Computed values

According to HSE06, Pb<sub>4</sub>CaS<sub>5</sub> (Immm) has a calculated VBM–CBM gap of 1.34 eV.
At the r2SCAN+SOC level, HgNaSe (C2/m) shows a hole effective mass (harmonic mean over directions) of 0.662 m0.
According to optB88-vdW, β-SrSi2 (I41/amd) has an average DOS within approximately ±0.4 eV of the Fermi level of 0.304 states/eV per atom.
At the LDA level, a two-dimensional crystal of MoWS<sub>2</sub>Te<sub>2</sub> (Pm) (1 layer) shows an ionisation energy of 5.22 eV.
According to SCAN0, the Ge<sub>As</sub> defect in CaBaAs<sub>2</sub> (P-6m2) (1 in 16) (remark: doubtful) has a calculated widest gap in the density of states around E<sub>F</sub> of 0.655 eV and a calculated occupied-unoccupied gap of 0.655 eV.
At the OFR2 level, PdPtMn<sub>2</sub> (Pmmm) (remark: not the ground state) shows a magnetization M of 2.21 μB/atom.
At the rVV10 level, W<sub>3</sub>TaS<sub>7</sub>Se (Pm) shows an average DOS within approximately ±0.4 eV of the Fermi level of 0.287 states/eV per atom.
At the r2SCAN level, the (11-20) face of ScCsGeBr<sub>6</sub> (P312) (7.0 Å film) shows a calculated VBM–CBM gap of 3.47 eV.
According to vdW-DF-cx, the (100) surface of LaIr2B2C (I4/mmm) (7.7 Å film) has a workfunction of 3.94 eV.
According to BEEF-vdW, the (1 1 0) face of RuVNb<sub>4</sub> (P4/mmm) (11.2 Å film) (remark: doubtful: it includes the strain energy of another functional's geometry) has a surface energy per unit area of 2.44 J m-2.
According to r2SCAN, the (1 1 0) face of Ga<sub>4</sub>Co<sub>5</sub>Mn (P4/mmm) (6.0 Å film) (remark: doubtful: the cell isn't fully relaxed) has a workfunction of 4.82 eV.
At the HSE12 level, Ga<sub>2</sub>AlInP<sub>3</sub>As (Pm) shows a hole effective mass (harmonic mean over directions) of 0.296 m0.
According to LDA, FeMoTa<sub>2</sub> (Fm-3m) has an average DOS within approximately ±0.2 eV of the Fermi level of 0.564 states/eV per atom.
At the optPBE-vdW level, Co<sub>2</sub>CaSb<sub>2</sub> (I4/mmm) shows an average DOS within approximately ±0.2 eV of the Fermi level of 0.570 states/eV per atom, a spin polarisation near the Fermi level of 6.58 % and a largest local spin magnetic moment μ<sub>spin</sub> of 0.710 μ_B.
According to rev-vdW-DF2, ZrH<sub>2</sub>S<sub>2</sub> (C2/m) has a G<sub>Hill</sub> of 11.71 GPa, an E<sub>VRH</sub> of 28.52 GPa and a ν<sub>H</sub> of 0.218.
At the HSE06 level, the (110) surface of Ru2CoNi2Al5 (P4/mmm) (6.2 Å film) shows a workfunction of 4.88 eV.